Calculated properties

| Crystal | Space group | Case | Method | Remark | Electron affinity (EA) [eV] |
|---|---|---|---|---|---|
| rhombohedral RuIrF₆(0001) | No. 148 | half a layer of Ir termination above 3 F, from the bulk band edges | r²SCAN | - | 6.5 |
| orthorhombic KY(SeO₃)₂(101) | No. 62 | O termination above 2 K, from the bulk band edges | r²SCAN | - | 1.0 |
| orthorhombic Zn₂GaO₂N(100) | No. 36 | ZnO termination above GaN, from the bulk band edges | HSE06 | - | 3.8 |
| NdPO4 | P6222 | (21-30) surface, ending in O (out of Nd2P2O2) over NdPO3 (out of NdPO6), O, NdPO2 (out of Nd2P2O2), O, NdPO5 (out of NdPO6) and O, from the bulk band edges | HSE06 | 4f levels left out | 1.6 |
| orthorhombic Sr₂WO₅(100) | No. 62 | 2 O termination above Sr (out of SrW), O, W (out of SrW) and O, from the bulk band edges | r²SCAN | - | 2.3 |
| orthorhombic Mg₂TaN₃(110) | No. 36 | MgN termination above MgTaN, from the bulk band edges | HSE06 | - | 1.4 |
| trigonal BiRuSbO₆(101̄0) | No. 163 | Sb (out of RuSb) termination above half a layer of O, half a layer of O, Ru (out of RuSb) and Bi₂O₄, from the bulk band edges | r²SCAN | - | 5.0 |
| double perovskite NaPr₂IrO₆(010) | - | O termination above O and Pr, from the bulk band edges | r²SCAN | 4f levels left out | 4.1 |
| trigonal potassium hexafluorotitanate(101̄0) | No. 164 | K termination above F, from the bulk band edges | HSE06 | - | 1.9 |
| Ga4GeSb2Te | I-42m | (001) surface, ending in half a plane of Ga over GeTe, from the bulk band edges | HSE06 | - | 3.7 |
| Ag₂ZnFeF₇ weberite(110) | - | half a layer of F termination above F and F, from the bulk band edges | r2SCAN+U | - | 5.1 |
| HfS2 | P21/m | (101) surface, ending in S over S and Hf, from the bulk band edges | HSE06 | - | 5.0 |